Simulation summary

The reaction O-Co(C5H5)* + HCOOH → O-Co(O2CH)* + CpH (co-reactant's ligand exchange; following O-H* + CoCp2 → O-Co(C5H5)* + CpH; the grafted Co is bonded to one O and one OH of the surface) on α-cristobalite SiO2(101) with 4.9 single silanols per nm² (1.63 nm² cell) was studied in transition-state theory on HSE06-D3(BJ)//r²SCAN+rVV10 (remark: r2SCAN+rVV10 missed its lab check on barriers; a lower path may exist; a spin crossing wasn't calculated; its electronic state is in doubt; the reference surface isn't in its lowest form), where its lg(r/s⁻¹) per free surface site, gas → TS, 1 Torr, 400 °C equals 4.5, its base-10 logarithm of the rate constant (s⁻¹) at 100 °C, with the adsorbed state as the initial state equals 9.6, its base-10 logarithm of the rate constant (s⁻¹) at 200 °C, with the adsorbed state as the initial state equals 10.4, its base-10 logarithm of the rate constant (s⁻¹) at 300 °C, with the adsorbed state as the initial state equals 11.0 and its base-10 logarithm of the rate constant (s⁻¹) at 400 °C, with the adsorbed state as the initial state equals 11.4.

The reaction NH2* + H2O2 → OOH* + NH3 (surface group's replacement) on AlN(10-10), with one NH2 on each top Al and one H on each top N (0.93 nm² cell) was studied in transition-state theory on rev-vdW-DF2//r²SCAN+rVV10 (remark: not checked against measurements; other bonds change too), where its log_10 r for barrier crossing from the gas phase (r in s⁻¹ per unoccupied site, p = 1 Torr, T = 100 °C) equals -0.3, its log_10 r for barrier crossing from the gas phase (r in s⁻¹ per unoccupied site, p = 1 Torr, T = 200 °C) equals -0.1, its log_10 r for barrier crossing from the gas phase (r in s⁻¹ per unoccupied site, p = 1 Torr, T = 300 °C) equals 0.0, its log_10 r for barrier crossing from the gas phase (r in s⁻¹ per unoccupied site, p = 1 Torr, T = 400 °C) equals 0.1, its log_10 k(100 °C) for barrier crossing by the adsorbed reactant (k in s⁻¹) equals 1.7 and its log_10 k(200 °C) for barrier crossing by the adsorbed reactant (k in s⁻¹) equals 3.9.

The etch step (*GeH)(*Si)2Si(OH) + HF(g) → (*GeH)(*Si)SiF(OH) + *SiH (HF breaking the Si-Si back bond) on Si0.5Ge0.5(100), OH-terminated Si and H-terminated Ge in each dimer, on alternate sides of the row (at a site where one Si atom starts bonded to O at 1.66, Si at 2.35, Si at 2.37, Ge at 2.47 Å, 1.22 nm² cell) was studied in transition-state theory on HSE06-D3(BJ)//r²SCAN+rVV10 (remark: r2SCAN+rVV10 missed its lab check on barriers; one random arrangement of the alloy), where its log10 of the pseudo-first-order rate constant in s⁻¹ per free site, from the gas at 1 Torr and 25 °C equals -17.0, its log10 of the pseudo-first-order rate constant in s⁻¹ per free site, from the gas at 1 Torr and 250 °C equals -8.5, its log10 of the pseudo-first-order rate constant in s⁻¹ per free site, from the gas at 1 Torr and 600 °C equals -3.9, its base-10 logarithm of the forward rate constant in s⁻¹ at 25 °C, with the adsorbed state as the initial state equals -16.9, its base-10 logarithm of the forward rate constant in s⁻¹ at 250 °C, with the adsorbed state as the initial state equals -4.2 and its base-10 logarithm of the forward rate constant in s⁻¹ at 600 °C, with the adsorbed state as the initial state equals 2.6.

Within transition-state theory on HSE06-D3(BJ)//r²SCAN+rVV10, the etch step (*C)3CH + HF(g) → (*C)2CHF + *CH (HF breaking the C-C back bond) on diamond(111) with one H on each top C atom (0.88 nm² cell) (remark: r2SCAN+rVV10 missed its lab check on barriers) is found to have a common logarithm of the rate in s⁻¹ per empty site for crossing the barrier from the gas at 1 Torr and 25 °C of -93.4, a common logarithm of the rate in s⁻¹ per empty site for crossing the barrier from the gas at 1 Torr and 250 °C of -52.1, a common logarithm of the rate in s⁻¹ per empty site for crossing the barrier from the gas at 1 Torr and 600 °C of -30.1 and a log10 of the forward rate constant (s⁻¹) at 25 °C, starting from the adsorbed reactant of -87.2.

Within transition-state theory on RPBE//r²SCAN+rVV10, the reaction PH3(g) + CH3* → PH2* + CH4(g) (exchange with a surface group; the molecule's H atom bonds to the surface group's C atom, and the rest of the molecule stays on the surface) at a surface In atom on otherwise uncovered (110) surface of InAs (a neighbouring As bears H, 1.57 nm² cell) (remark: not checked against measurements) is found to have a lg(r/s⁻¹) per free surface site, gas → TS, 1 Torr, 400 °C of -5.7, a lg(r/s⁻¹) per free surface site, gas → TS, 1 Torr, 550 °C of -4.3 and a lg(r/s⁻¹) per free surface site, gas → TS, 1 Torr, 700 °C of -3.3.

The etch step (*Si)3Si(OH) + H2O(g) → (*Si)2Si(OH)2 + *SiH (H2O breaking the Si-Si back bond) on Si(111) surface with each topmost Si atom capped by a single OH (1.15 nm² cell) was studied in transition-state theory on rev-vdW-DF2//r²SCAN+rVV10 (remark: r2SCAN+rVV10 missed its lab check on barriers), where its common logarithm of the rate in s⁻¹ per empty site for crossing the barrier from the gas at 1 Torr and 250 °C equals -8.4, its common logarithm of the rate in s⁻¹ per empty site for crossing the barrier from the gas at 1 Torr and 600 °C equals -4.4, its log10 of the forward rate constant (s⁻¹) at 25 °C, starting from the adsorbed reactant equals -16.5, its log10 of the forward rate constant (s⁻¹) at 250 °C, starting from the adsorbed reactant equals -4.1 and its log10 of the forward rate constant (s⁻¹) at 600 °C, starting from the adsorbed reactant equals 2.6.

The reaction NH2N(CH3)2(g) → NH2* + N(CH3)2* (dissociative adsorption; NH2 goes to the N atom and N(CH3)2 to the Ga atom) at two top atoms that face each other across a trough (bare Ga and bare N) on clean GaN (10-10) (1.32 nm² cell) was studied in transition-state theory on ωB97M-V//r²SCAN+rVV10 (remark: r2SCAN+rVV10 missed its lab check on barriers), where its lg(r/s⁻¹) per free surface site, gas → TS, 1 Torr, 700 °C equals -3.0, its lg(r/s⁻¹) per free surface site, gas → TS, 1 Torr, 900 °C equals -2.1, its lg(r/s⁻¹) per free surface site, gas → TS, 1 Torr, 1100 °C equals -1.5, its base-10 logarithm of the rate constant (s⁻¹) at 700 °C, with the adsorbed state as the initial state equals -1.1, its base-10 logarithm of the rate constant (s⁻¹) at 900 °C, with the adsorbed state as the initial state equals 1.7 and its base-10 logarithm of the rate constant (s⁻¹) at 1100 °C, with the adsorbed state as the initial state equals 3.6.

The reaction SiH2Br2(g) → SiH2Br* + Br* (dissociative adsorption) at two bonded surface atoms (bare Ge and bare Ge) on Ge(110) with H termination away from the reaction site (1.36 nm² cell) was studied in transition-state theory on r²SCAN+rVV10 (remark: this method missed its lab check on barriers), where its lg(r/s⁻¹) per free surface site, gas → TS, 1 Torr, 300 °C equals 1.4, its lg(r/s⁻¹) per free surface site, gas → TS, 1 Torr, 400 °C equals 1.3, its lg(r/s⁻¹) per free surface site, gas → TS, 1 Torr, 500 °C equals 1.2, its base-10 logarithm of the rate constant (s⁻¹) at 300 °C, with the adsorbed state as the initial state equals 9.7, its base-10 logarithm of the rate constant (s⁻¹) at 400 °C, with the adsorbed state as the initial state equals 10.0 and its base-10 logarithm of the rate constant (s⁻¹) at 500 °C, with the adsorbed state as the initial state equals 10.2.

The etch step (*C)3Si• + SF4(g) → (*C)3SiF + SF3(g) (the dangling bond taking F from SF4) on 4H-SiC(0001), with one H on each top Si atom (0.98 nm² cell) was studied in transition-state theory on RPBE//r²SCAN+rVV10 (remark: r2SCAN+rVV10 missed its lab check on barriers; on the hexagonally stacked one of this polytype's two terraces; semilocal DFT tends to lower or remove radicals' barriers), where its common logarithm of the rate in s⁻¹ per empty site for crossing the barrier from the gas at 1 Torr and 25 °C equals -5.8, its common logarithm of the rate in s⁻¹ per empty site for crossing the barrier from the gas at 1 Torr and 250 °C equals -2.2 and its common logarithm of the rate in s⁻¹ per empty site for crossing the barrier from the gas at 1 Torr and 600 °C equals -0.1.

Within transition-state theory on rev-vdW-DF2//r²SCAN+rVV10, the reaction N-SiH(NMe2)2* + NH2 → N-SiH(NH2)(NMe2)* + NMe2 (ligand's substitution by a radical; following N-H* + SiH(NMe2)3 → N-SiH(NMe2)2* + HNMe2; the grafted Si is bonded to one NH of the surface) on β-Si3N4(0001) terminated with 6.0 NH2 and 6.0 NH groups per nm² (1.50 nm² cell) (remark: not checked against measurements; a barrierless path may exist) is found to have a lg(r/s⁻¹) per free surface site, gas → TS, 1 Torr, 100 °C of 3.9, a lg(r/s⁻¹) per free surface site, gas → TS, 1 Torr, 200 °C of 3.5, a lg(r/s⁻¹) per free surface site, gas → TS, 1 Torr, 300 °C of 3.2 and a lg(r/s⁻¹) per free surface site, gas → TS, 1 Torr, 400 °C of 3.1.

The ligand transfer F* + B(CH3)3 → CH3* + BF(CH3)2, which hands CH3 to a top Zr atom (originally bonded to 5 F and 3 O) on surface-fluorinated monoclinic ZrO2(-111) (F coverage: 18.0 atoms/nm²) (1.33 nm² cell) was studied in transition-state theory on rev-vdW-DF2//r²SCAN+rVV10 (remark: r2SCAN+rVV10 missed its lab check on barriers; the starting site has a lower form; the surface is metastable, as it has a lower form), where its log10 of the pseudo-first-order rate constant in s⁻¹ per free site, from the gas at 1 Torr and 150 °C equals -13.2, its log10 of the pseudo-first-order rate constant in s⁻¹ per free site, from the gas at 1 Torr and 250 °C equals -10.8, its log10 of the pseudo-first-order rate constant in s⁻¹ per free site, from the gas at 1 Torr and 350 °C equals -9.2, its base-10 logarithm of the forward rate constant in s⁻¹ at 150 °C, with the adsorbed state as the initial state equals -5.2, its base-10 logarithm of the forward rate constant in s⁻¹ at 250 °C, with the adsorbed state as the initial state equals -2.3 and its base-10 logarithm of the forward rate constant in s⁻¹ at 350 °C, with the adsorbed state as the initial state equals -0.3.

Within transition-state theory on rev-vdW-DF2//r²SCAN+rVV10, the reaction Si2H6(g) → SiH3* + SiH3* (dissociative adsorption; SiH3 goes to the Ga atom and SiH3 to the As atom) at two bonded surface atoms (bare Ga and bare As) on clean GaAs (110) (1.35 nm² cell) (remark: r2SCAN+rVV10 missed its lab check on barriers) is found to have a lg(r/s⁻¹) per free surface site, gas → TS, 1 Torr, 400 °C of -5.2, a lg(r/s⁻¹) per free surface site, gas → TS, 1 Torr, 550 °C of -3.9, a lg(r/s⁻¹) per free surface site, gas → TS, 1 Torr, 700 °C of -2.9, a base-10 logarithm of the rate constant (s⁻¹) at 400 °C, with the adsorbed state as the initial state of 2.8, a base-10 logarithm of the rate constant (s⁻¹) at 550 °C, with the adsorbed state as the initial state of 4.5 and a base-10 logarithm of the rate constant (s⁻¹) at 700 °C, with the adsorbed state as the initial state of 5.6.

The reaction O-H* + SiH3Me → O-SiH2Me* + H2 (first ligand exchange) on monoclinic HfO2(-111) bearing 2.3 terminal OH and 2.3 bridging OH per nm² (hydroxylated) (1.31 nm² cell) was studied in transition-state theory on HSE06-D3(BJ)//r²SCAN+rVV10 (remark: r2SCAN+rVV10 missed its lab check on barriers), where its log_10 r for barrier crossing from the gas phase (r in s⁻¹ per unoccupied site, p = 1 Torr, T = 100 °C) equals -0.5, its log_10 r for barrier crossing from the gas phase (r in s⁻¹ per unoccupied site, p = 1 Torr, T = 200 °C) equals 0.0, its log_10 r for barrier crossing from the gas phase (r in s⁻¹ per unoccupied site, p = 1 Torr, T = 300 °C) equals 0.3, its log_10 r for barrier crossing from the gas phase (r in s⁻¹ per unoccupied site, p = 1 Torr, T = 400 °C) equals 0.6, its log_10 k(100 °C) for barrier crossing by the adsorbed reactant (k in s⁻¹) equals 2.2 and its log_10 k(200 °C) for barrier crossing by the adsorbed reactant (k in s⁻¹) equals 4.4.

Within transition-state theory on r²SCAN+rVV10, the ligand transfer F* + SiHCl(CH3)2 → Cl* + SiHF(CH3)2, which hands Cl to a top Pb atom (originally bonded to 7 F) on β-PbF2(111) slab (1.35 nm² cell) (remark: this method missed its lab check on barriers) is found to have a log10 of the pseudo-first-order rate constant in s⁻¹ per free site, from the gas at 1 Torr and 150 °C of -0.1, a log10 of the pseudo-first-order rate constant in s⁻¹ per free site, from the gas at 1 Torr and 250 °C of -0.1, a log10 of the pseudo-first-order rate constant in s⁻¹ per free site, from the gas at 1 Torr and 350 °C of 0.0, a base-10 logarithm of the forward rate constant in s⁻¹ at 150 °C, with the adsorbed state as the initial state of 6.6, a base-10 logarithm of the forward rate constant in s⁻¹ at 250 °C, with the adsorbed state as the initial state of 7.6 and a base-10 logarithm of the forward rate constant in s⁻¹ at 350 °C, with the adsorbed state as the initial state of 8.2.

Within transition-state theory on RPBE//r²SCAN+rVV10, the ligand transfer F* + SiCl2(CH3)2 → Cl* + SiFCl(CH3)2, which hands Cl to a top Zr atom (originally bonded to 6 F) on amorphous ZrF4 (a-ZrF4) (1.39 nm² cell) (remark: r2SCAN+rVV10 missed its lab check on barriers; one site of one small amorphous model) is found to have a log10 of the pseudo-first-order rate constant in s⁻¹ per free site, from the gas at 1 Torr and 150 °C of -13.3, a log10 of the pseudo-first-order rate constant in s⁻¹ per free site, from the gas at 1 Torr and 250 °C of -10.7 and a log10 of the pseudo-first-order rate constant in s⁻¹ per free site, from the gas at 1 Torr and 350 °C of -8.9.

Within transition-state theory on RPBE//r²SCAN+rVV10, the ligand transfer F* + SiCl3(CH3) → Cl* + SiFCl2(CH3), which hands Cl to a top In atom (originally bonded to 3 O and 3 F) on In2O3(111) (bixbyite, Ia-3, fluorinated surface, 3.4 F/nm²) (1.78 nm² cell) (remark: r2SCAN+rVV10 missed its lab check on barriers) is found to have a log10 of the pseudo-first-order rate constant in s⁻¹ per free site, from the gas at 1 Torr and 150 °C of -21.1, a log10 of the pseudo-first-order rate constant in s⁻¹ per free site, from the gas at 1 Torr and 250 °C of -17.0 and a log10 of the pseudo-first-order rate constant in s⁻¹ per free site, from the gas at 1 Torr and 350 °C of -14.2.

The ligand transfer O* + SO2Cl2 → O-SO2Cl* + Cl*, which hands Cl to a top Sc atom (originally bonded to 5 O) on clean Sc2O3(111), bixbyite (D5_3) structure (1.67 nm² cell) was studied in transition-state theory on r²SCAN+rVV10 (remark: not checked against measurements; the ligand ends on another atom), where its log10 of the pseudo-first-order rate constant in s⁻¹ per free site, from the gas at 1 Torr and 150 °C equals 4.0, its log10 of the pseudo-first-order rate constant in s⁻¹ per free site, from the gas at 1 Torr and 250 °C equals 3.3, its log10 of the pseudo-first-order rate constant in s⁻¹ per free site, from the gas at 1 Torr and 350 °C equals 2.8, its base-10 logarithm of the forward rate constant in s⁻¹ at 150 °C, with the adsorbed state as the initial state equals 5.8, its base-10 logarithm of the forward rate constant in s⁻¹ at 250 °C, with the adsorbed state as the initial state equals 7.0 and its base-10 logarithm of the forward rate constant in s⁻¹ at 350 °C, with the adsorbed state as the initial state equals 7.8.

Within transition-state theory on r²SCAN+rVV10, the ligand transfer F* + SiCl3(CH3) → Cl* + SiFCl2(CH3), which hands Cl to a top Al atom (originally bonded to 5 F) on 5-fold site of α-AlF3(01-12) (1.92 nm² cell) (remark: this method missed its lab check on barriers; the products lie above the transition state) is found to have a log10 of the pseudo-first-order rate constant in s⁻¹ per free site, from the gas at 1 Torr and 350 °C of 4.0, a base-10 logarithm of the forward rate constant in s⁻¹ at 150 °C, with the adsorbed state as the initial state of 8.5, a base-10 logarithm of the forward rate constant in s⁻¹ at 250 °C, with the adsorbed state as the initial state of 9.2 and a base-10 logarithm of the forward rate constant in s⁻¹ at 350 °C, with the adsorbed state as the initial state of 9.6.

Within transition-state theory on r²SCAN+rVV10, the ligand transfer F* + BCl3 → Cl* + BFCl2, which hands Cl to a top Li atom (originally bonded to 5 F) on LiF (100) surface (1.18 nm² cell) (remark: this method missed its lab check on barriers; a lower path may exist; the saddle may be that of another motion) is found to have a log10 of the pseudo-first-order rate constant in s⁻¹ per free site, from the gas at 1 Torr and 150 °C of 3.5, a log10 of the pseudo-first-order rate constant in s⁻¹ per free site, from the gas at 1 Torr and 250 °C of 3.0, a log10 of the pseudo-first-order rate constant in s⁻¹ per free site, from the gas at 1 Torr and 350 °C of 2.8, a base-10 logarithm of the forward rate constant in s⁻¹ at 150 °C, with the adsorbed state as the initial state of 6.0, a base-10 logarithm of the forward rate constant in s⁻¹ at 250 °C, with the adsorbed state as the initial state of 7.3 and a base-10 logarithm of the forward rate constant in s⁻¹ at 350 °C, with the adsorbed state as the initial state of 8.1.

The ligand transfer F* + GeCl4 → Cl* + GeFCl3, which hands Cl to a top Al atom (originally bonded to 2 O and 2 F) on surface-fluorinated α-Al2O3(0001), 10.2 F nm⁻² (1.37 nm² cell) was studied in transition-state theory on RPBE//r²SCAN+rVV10 (remark: r2SCAN+rVV10 missed its lab check on barriers; the starting site has a lower form), where its log10 of the pseudo-first-order rate constant in s⁻¹ per free site, from the gas at 1 Torr and 150 °C equals -11.9, its log10 of the pseudo-first-order rate constant in s⁻¹ per free site, from the gas at 1 Torr and 250 °C equals -9.5 and its log10 of the pseudo-first-order rate constant in s⁻¹ per free site, from the gas at 1 Torr and 350 °C equals -7.8.

The etch step (*N)(*O)2SiF + HF(g) → (*N)(*O)SiF2 + *OH (HF breaking the Si-O back bond, with a neighbouring group of the surface as the proton's relay) on a-Si2N2O slab carrying 1.7 NH2, 3.4 OH and 3.4 NH per nm² of surface (at the Si that starts bonded to F at 1.59, O at 1.62, O at 1.62 and N at 1.70 Å, whose 1.62 Å bond breaks, 1.18 nm² cell) was studied in transition-state theory on RPBE//r²SCAN+rVV10 (remark: r2SCAN+rVV10 missed its lab check on barriers; its edge-sharing tetrahedra may be unusually reactive; one patch of a glass that a learned potential made; one site of one small amorphous model; the saddle may be that of another motion; the surface is metastable, as it has a lower form), where its common logarithm of the rate in s⁻¹ per empty site for crossing the barrier from the gas at 1 Torr and 250 °C equals -12.3, its common logarithm of the rate in s⁻¹ per empty site for crossing the barrier from the gas at 1 Torr and 600 °C equals -6.2, its log10 of the forward rate constant (s⁻¹) at 25 °C, starting from the adsorbed reactant equals -21.1, its log10 of the forward rate constant (s⁻¹) at 250 °C, starting from the adsorbed reactant equals -6.4 and its log10 of the forward rate constant (s⁻¹) at 600 °C, starting from the adsorbed reactant equals 1.4.

The reaction O-TiCl3* + H2O → O-TiCl2(OH)* + HCl (co-reactant's ligand exchange; following O-H* + TiCl4 → O-TiCl3* + HCl; the grafted Ti is bonded to one O and two OH of the surface) on hydroxylated hexagonal La2O3(0001) (10.0 OH nm⁻²) (1.20 nm² cell) was studied in transition-state theory on ωB97M-V//r²SCAN+rVV10 (remark: r2SCAN+rVV10 missed its lab check on barriers; the barrier may be largely the molecule's release from another site; the products lie above the transition state), where its lg(r/s⁻¹) per free surface site, gas → TS, 1 Torr, 200 °C equals 3.5, its lg(r/s⁻¹) per free surface site, gas → TS, 1 Torr, 300 °C equals 3.4, its lg(r/s⁻¹) per free surface site, gas → TS, 1 Torr, 400 °C equals 3.4, its base-10 logarithm of the rate constant (s⁻¹) at 100 °C, with the adsorbed state as the initial state equals 3.0, its base-10 logarithm of the rate constant (s⁻¹) at 200 °C, with the adsorbed state as the initial state equals 5.3 and its base-10 logarithm of the rate constant (s⁻¹) at 300 °C, with the adsorbed state as the initial state equals 6.8.